* melt-quenched amorphous InGaZnO₄ (quench rate 3 K/ps), O atom (neighbours Zn at 1.88 Å (which has 3 O), In at 2.10 Å (5 O), In at 2.17 Å (4 O); 4.32 Å from the defect) at an O vacancy holding one H (charge 0; as H on metal; the missing O was bonded to 1 In, 1 Ga and 1 Zn; nearest metals Zn at 1.7 Å, In at 2.0 Å, Ga at 2.4 Å, Ga at 3.4 Å and Ga at 3.6 Å): HSE06 on r²SCAN geometries (remark: not checked against measurements; a learned potential made the glass; this form is never the stable one in HSE06) isotropic ¹⁷O hyperfine coupling -77.0 MHz, principal ¹⁷O hyperfine value (smallest in size) -62.0 MHz, principal ¹⁷O hyperfine value (middle in size) -63.0 MHz, principal ¹⁷O hyperfine value (largest in size) -106 MHz